Compound & Case & Method & Remark & C_Q (e²qQ/h) of ¹⁷O [MHz] & Asymmetry η$_Q$ of the quadrupole coupling tensor \\
\hline
InGaZnO$_4$ (amorphous, low density, 4.75 g/cm³) & O atom (bonded to 1 Ga and 2 Zn at 1.87 to 1.98 Å), quenched, defect-free, sample ID 4 & r2SCAN & such values missed their lab check; a learned potential made the glass & 4.45 & 0.63 \\